First-principles data

Formula; Functional; Remark; Result
ScAlN2 (110) [wurtzite (10-10)] on top of KErS2 (10-14); r²SCAN+rVV10; -; "work of separation 0.97 J/m²; shortest distance across 2.23 Å; interface dipole -0.10 eV"
SrV2O6 (100) on top of GeSb2Te4 (0001); r²SCAN+rVV10; -; "work of separation 0.20 J/m²; shortest distance across 2.90 Å; interface dipole 1.73 eV"
AgGaSe2 (101) on top of Ga2Te5 (100); r²SCAN+rVV10; -; "work of separation 0.40 J/m²; shortest distance across 2.74 Å; interface dipole 0.20 eV"
Ga (010) on top of NiGe (011) (MnP type); r²SCAN+rVV10; this method failed its lab check; "work of separation 2.02 J/m²; work of adhesion (at most twice the metal's surface energy) 2.02 J/m²; contact angle 58 degrees"
CrSb (10-10) on top of LaMg3 (100); r²SCAN+rVV10; -; "work of separation 2.30 J/m²; shortest distance across 2.70 Å; contact potential 1.98 eV"
Zr3O (0001) on top of WS2 (0001); r²SCAN+rVV10; this method failed a lab check: work of separation; work of separation 2.39 J/m²
Pt3Te4 (0001) on top of YAlO3 (110); r²SCAN+rVV10; this method failed a lab check: work of separation; work of separation 0.41 J/m²
Mg2PN3 (100) on top of Na3P (0001); r²SCAN+rVV10; -; "work of separation 0.77 J/m²; shortest distance across 2.21 Å; interface dipole 0.64 eV"